Simulation summary

Within r2SCAN+rVV10 with HSE06 band edges, the cubic ZnGa2O4(110)/cubic AlAs(110) heterojunction is found to have a valence offset (film less substrate) of -3.00 eV and a conduction offset (film less substrate) of -0.56 eV.